First-principles data

## P21/c phase of HfO$_2$, epitaxially strained to the (111) plane of the polar phase at +1% biaxial strain, in its own lowest-energy orientation
HSE06 on r²SCAN+rVV10 geometries results
remark: not checked against measurements
calculated energy gap: 5.9 eV

## phosphosilicate glass (PSG) with P:Si = 1:8 (Si$_{32}$P$_4$O$_{74}$ model), reaction P-O + H2 → P-H + H-O of one molecule with one P-O bond, site selected as typical, P–O distance 1.59 Å, first shell of 4 O for the attacked P and 2 P for the leaving O, P–O–P = 133°
PBE0-D3(BJ) on r²SCAN+rVV10 geometries results
remark: the glass is a bond-switching model; the highest of 2 saddles; the H passes by way of another atom; a higher saddle may lie on the way
calculated zone-centre energy gap of the cell at the reaction's saddle point: 6.68 eV